Ag2MgNpS4 (space group P2/m)
functional: r²SCAN
sizes of spin moments (with spin-orbit coupling, Np): 2.80 μB

NiRh6Ir (space group C2/m)
functional: r²SCAN
sizes of spin moments (with spin-orbit coupling, Ni): 0.81 μB

Tl2MnGaO6 (space group P1)
functional: r²SCAN
sizes of spin moments (with spin-orbit coupling, Mn): 3.23 μB

Ta2Mn3Os (space group R-3m)
functional: r²SCAN
sizes of spin moments (with spin-orbit coupling, Mn): 2.53 μB

K2TlCuCl5 (space group P4/mmm)
functional: r2SCAN+rVV10
sizes of spin moments (with spin-orbit coupling, Cu): 0.30 μB
net spin moment (with spin-orbit coupling): 0.53 μB per formula unit

TlZnPuTe3 (space group Cmcm)
functional: r2SCAN+rVV10
sizes of spin moments (with spin-orbit coupling, Pu): 4.80 μB
net spin moment (with spin-orbit coupling): 4.87 μB per formula unit

Tl2U2TiSe6 (space group C2/m)
functional: r2SCAN+rVV10
sizes of spin moments (with spin-orbit coupling, U): 2.14 μB
sizes of spin moments (with spin-orbit coupling, Ti): 0.95 μB
net spin moment (with spin-orbit coupling): 5.77 μB per formula unit

Rb2CeThS4 (space group P2/m)
functional: r2SCAN+rVV10
sizes of spin moments (with spin-orbit coupling, Ce): 1.08 μB